DFT results

Within r2SCAN on r2SCAN+rVV10 geometries, a Hf atom (bonded to 4 F, and to 3 N of the surface) of intact adsorbed HfF4 on (111) surface of TiN with a full NH overlayer where the next nitrogen layer would lie (surface coverage 1.08 nm⁻²) (remark: an idealized termination) is found to have a Bader atomic charge q(Hf) in the electronic ground state of 2.68 e, a Bader charge of Hf with the core hole (hole charge included) of 2.79 e and a Bader electrons gained by the adsorbate upon core-hole creation (overestimates the charge transfer) of 0.62.

an additional hafnium atom in the amorphous Ta50C25N25 matrix (initially placed in the largest voids and relaxed, averaged over sites) was studied in r2SCAN (remark: a learned potential made the glass), where its electrons lost by Hf at the lowest-barrier hop's transition state (Bader analysis) equals 1.67 e, its Bader atomic volume of Hf at the saddle point of the lowest-barrier jump equals 13.1 Å^3, its local moment on the Hf atom at the top of the lowest migration barrier equals 0 μ_B and its nearest-neighbor distance of Hf at the saddle point of the lowest-barrier hop equals 2.11 Å.

Within r2SCAN on r2SCAN+rVV10 geometries, a surface Hf atom (bonded to 7 O; 3.1 Å below the adsorbate-free surface's top heavy atom) beside intact adsorbed TiF4 on amorphous HfO2 with 6.7 OH groups/nm² (surface coverage 0.84 nm⁻²) (remark: one small patch, and a learned potential made the glass; partly dissociated, with a bond stretched by over 18%; a bond of the surface opens) is found to have a Bader atomic charge q(Hf) in the electronic ground state of 2.70 e and a Bader charge of Hf with the core hole (hole charge included) of 2.85 e.

A Hf atom (bonded to 4 Cl, and to 2 Pt of the surface) of intact adsorbed HfCl4 on pristine platinum (111) substrate (surface coverage 0.94 nm⁻²) was studied in r2SCAN on r2SCAN+rVV10 geometries, where its Bader atomic charge q(Hf) in the electronic ground state equals 2.23 e, its Bader charge of Hf with the core hole (hole charge included) equals 2.07 e and its Bader electrons gained by the adsorbate upon core-hole creation (overestimates the charge transfer) equals 0.93.

A Hf atom (bonded to 4 I, and to O of the surface) of intact adsorbed HfI4 on amorphous Si2N2O with 1.7 NH2, 3.4 OH and 3.4 NH per nm² (coverage 0.85 per nm²) was studied in r2SCAN on r2SCAN+rVV10 geometries (remark: one small patch, and a learned potential made the glass; the surface is metastable, as it has a lower form; a bond of the surface opens), where its Bader atomic charge q(Hf) in the electronic ground state equals 2.14 e, its Bader charge of Hf with the core hole (hole charge included) equals 1.93 e and its Bader electrons gained by the adsorbate upon core-hole creation (overestimates the charge transfer) equals 0.19.

Within r2SCAN on r2SCAN+rVV10 geometries, a Hf atom (bonded to 10 C and 2 Cl, and to O of the surface) of intact adsorbed HfCp2Cl2 on 0.5 ML O(3-fold hollow)/Mo(110)-(2×1) (surface coverage 0.89 nm⁻²) is found to have a Bader atomic charge q(Hf) in the electronic ground state of 2.24 e, a Bader charge of Hf with the core hole (hole charge included) of 2.02 e and a Bader electrons gained by the adsorbate upon core-hole creation (overestimates the charge transfer) of 0.82.

A Hf atom (bonded to 4 O at 1.95 to 2.06 Å and 1 Cl at 2.35 Å; bonded to the added Cl; 3.5 Å into the amorphous HfO2 from the electrode's outer plane) at Cl on O's site (2.4 Å into the amorphous HfO2 from the electrode's outer plane) in a stack of amorphous HfO2 and amorphous SiO2 between TiN(001) electrodes with 1.7 more O per nm² was studied in r2SCAN (remark: one small model of the interface; the stack has a lower, rebuilt form; includes a wider rearrangement of the stack), where its net atomic charge of Hf from Bader analysis of the ground state equals 2.58 e and its increase in electron population on the core-hole atom from states within about 1 eV of the Fermi energy equals 0.70.

Within r2SCAN, a Hf atom (bonded to 6 O at 2.04 to 2.50 Å and 1 N at 2.22 Å; bonded to the added N; 3.0 Å into the amorphous HfO2 from the electrode's outer plane) at interstitial N (0.9 Å outside the electrode's outer plane) in a stack of amorphous HfO2 between Pt(111) electrodes (remark: one small model of the interface; the stack has a lower, rebuilt form) is found to have a net atomic charge of Hf from Bader analysis of the ground state of 2.65 e and an increase in electron population on the core-hole atom from states within about 1 eV of the Fermi energy of 0.14.